Simulation summary

Within r2SCAN, GdFeSb3 (gadolinium iron antimonide) in No. 57 is found to have an electrons per atom (filled shells, Sb 5s) of 1.7, a band centre from the Fermi level (filled shells, Sb 5s) of -9.51 eV, an electrons per atom (filled shells, Sb 5p) of 3.5 and a band centre from the Fermi level (filled shells, Sb 5p) of -3.10 eV.